First-principles data

compound & symmetry & case & method & enthalpy of solution of In substituting for Hf [eV] & ΔH$_{sol}$(In on Hf site) at saturation [eV] & relaxation volume of In on the Hf site [Å3] \\
\hline
ScHf4N5 & R-3m & dilute In solute & r2SCAN & 2.82 & 2.82 & 2.4 \\